Simulation summary

crystal & case & method & remark & result \\
\hline
reaction Me-amd* → CH3NC(CH3)NCH2* + H* on Ru(10-15) precovered with 23.6 B per nm² & 1.35 nm² cell, Me-amd: N,N'-dimethylacetamidinate & r2SCAN+rVV10//rev-vdW-DF2 & the same calculation in rev-vdW-DF2 missed its lab check on clean surfaces' barriers; the surface itself rearranges; the layer rearranges into a higher form than its reference, and a lower one may exist; the barrier may be far too high, as the path may not begin at the reactant's lowest pose; the search may have missed a lower arrangement of the layer; the barrier may be too low, as DFT didn't follow the whole path & reaction barrier measured from the adsorbed reactant 1.30 eV \\
elementary step Al(CH$_3$)$_2$Cl* + * → Al(CH$_3$)Cl* + CH$_3$* on Rh(100) & - & r2SCAN+rVV10//rev-vdW-DF2 & the same calculation in rev-vdW-DF2 missed its lab check; it probably has a faster way to split; the saddle is mainly another motion than the bond's breaking & reaction barrier measured from the adsorbed reactant 0.03 eV; apparent activation barrier, referenced to the gas-phase reactant -2.69 eV \\
bond-breaking step MoOCl$_3$* → MoOCl$_2$* + Cl* on silicon-precovered molybdenum (110), 10.7 Si nm⁻² & 1.12 nm² surface supercell & RPBE//rev-vdW-DF2 & the surface itself rearranges; the top lies below the separated reactants or products & reaction barrier measured from the adsorbed reactant -0.10 eV \\
*IrO(CH$_2$CHCHCH$_2$) → *Ir(CH$_2$CHCHCH$_2$) + *O over Ir(100) & - & RPBE//rev-vdW-DF2 & - & reaction barrier measured from the adsorbed reactant 0.74 eV \\